First-principles data

| Compound | Space group | System | Functional | Remark | ¹⁷O A-tensor eigenvalue of smallest magnitude [MHz] | ¹⁷O principal hyperfine coupling constant (middle by magnitude) [MHz] | ¹⁷O HFC principal value Aii (greatest in magnitude) [MHz] | Core spin-polarisation contribution to A_iso(¹⁷O) [MHz] |
|---|---|---|---|---|---|---|---|---|
| α-quartz O₂Si | P3₂21 | As–C defect pair (As_Si–C_Si), charge 0, spin 1/2, about C1 symmetry, nucleus: O with 1 Si at 1.62 Å and 1 As at 1.81 Å, 1.81 Å from the atom with the most spin | HSE06 | this charge is never the stable one | -82.5 | -82.8 | -188 | 27.7 |
| monoclinic HfO2 | P21/c | interstitial F next to interstitial H, charge -1, spin 1/2, about C1 symmetry, nucleus: O with 4 Hf at 2.14 to 2.27 Å, 2.15 Å from the atom with the most spin | HSE06 | this charge is never the stable one | 4.01 | 5.74 | -14.9 | 3.55 |
| α-Al₂O₃ | R3̄c | O–O defect pair (Oᵢ–Oᵢ), charge +2, spin 1, about C1 symmetry, nucleus: O with 1 O at 1.31 Å and 1 Al at 1.79 Å, part of the defect, 3.4 Å from the atom with the most spin | HSE06 | - | 24.9 | 26.0 | -118 | 39.7 |